Calculated properties

PBEsol ΔSCF on r2SCAN+rVV10 geometries gives a surface Ga atom (bonded to 3 N, and to F of the adsorbate; 0.1 Å below the adsorbate-free surface's top heavy atom; Ga-N 1.89 to 1.94 Å, Ga-adsorbate F 1.92 Å) beside intact adsorbed SiF4 on bare, unpassivated (10-10) GaN (surface concentration Γ = 1.01 nm⁻²) (remark: its lab check passed, but had no case like this; partly dissociated, with a bond stretched by over 18%; its calibration, in a metal, may not carry over) a Ga 2p3/2 binding energy (referenced to the vacuum level of the adsorbate-free surface, calibrated to one measured line) of 1122.54 eV. r2SCAN + T-matrix predicts that a vacancy on O's site in monoclinic zirconium oxide (CN = 3 O site, neutral charge state) (remark: not checked against measurements; the change in the bonds probably reaches beyond the atoms calculated; the host's anharmonic force constants fit less well than usual; a lower structure may have been missed; this charge state may not be the stable one) has a first (lowest) phonon-scattering resonance frequency, from phase shifts, whether sharp or broad of 6.8 THz. DFT (r2SCAN) gives beryllium at the gallium position neighboring silicon at the indium position in CuAu-type In0.5Ga0.5As (In and Ga in alternate (001) planes (the real alloy is mostly random), charge 0, C1 symmetry, atom: the defect's Si, with 4 As as neighbours) a highest single-atom vibrational wavenumber with all other atoms frozen of 330 1/cm, a middle principal Einstein frequency of the atom with the rest of the lattice held fixed of 322 1/cm and a single-atom vibrational frequency in the softest direction with all other atoms frozen of 318 1/cm. r2SCAN+rVV10 gives a freestanding ZrO2 membrane with (001) faces and 6 cation layers, derived from the antipolar orthorhombic Pbca polymorph (bare surfaces, (hkl) referred to 10.1 × 5.3 × 5.1 Å, 1 Si-for-Zr substitution per 53 Å² cell, dopants in the outermost cation layer) (remark: not checked against measurements) a ⟨ECoN⟩ of Si of 3.9, an average bond length around silicon of 1.632 Å, an average net Bader charge per Si atom of 3.21 e and a mean change in the vectors of bonds distant from the dopant sites of 0.02 Å. r2SCAN molecular dynamics gives one impact of a neutral 50 eV Ar atom on Cl-passivated 2×1 Si(100) surface with each dimer atom capped by a single Cl (incident at 55° from the normal, on a line that passes 0.91 Å from Cl 1.9 Å above the top and 1.65 Å from Si 1.2 Å below the top, slab at 0 K) (remark: one trajectory, not a mean) a final kinetic energy of the remaining atoms after 602 fs of 8.20 eV, a net potential energy gained by the end of the 602 fs simulation of 15.72 eV and an energy dissipated by the damping representing the surrounding solid by the end of the 602 fs run of 16.93 eV. RPBE on r2SCAN geometries gives Ag on Ta's site in amorphous Ta39Al14N47 (mean over sites) (remark: not checked against measurements; a learned potential made the glass; some hops don't start from their lowest state; sites were chosen for an easy hop of the host's atom) a vacancy exchange barrier with a neighboring Ta vacancy of 0.40 eV. transition-state theory on ωB97M-V//r2SCAN+rVV10 with a CCSD(T) cluster correction gives the reaction SiH2Cl2(g) + Cl* → H* + SiHCl3(g) (exchange with a surface group; the two bonds swap partners) at a surface Ge atom on (2×1) phase of Cl-covered Ge(001) (slab model with a 2.56 nm² lateral cell) (remark: not checked against measurements) a log10 r (r in s⁻¹ per free site), from the gas phase at 1 Torr and 300 °C of -9.9, a log10 r (r in s⁻¹ per free site), from the gas phase at 1 Torr and 400 °C of -8.2, a log10 r (r in s⁻¹ per free site), from the gas phase at 1 Torr and 500 °C of -7.0, a log10[k(300 °C)/s⁻¹], starting from the adsorbed state of -0.8, a log10[k(400 °C)/s⁻¹], starting from the adsorbed state of 1.1 and a log10[k(500 °C)/s⁻¹], starting from the adsorbed state of 2.5. DFT-LDA gives antipolar orthorhombic HfO2 (space group Pbca) with substitutional strontium at 3.12% of cation sites, charge-compensating vacancies at 1.56% of O sites and uncompensated vacancies at another 3.12% of O sites (no applied stress, one SQS realization with cell contents Hf31SrO61) (remark: not checked against measurements) an energy referenced to the polar Pca21 structure of -12.7 meV per formula unit.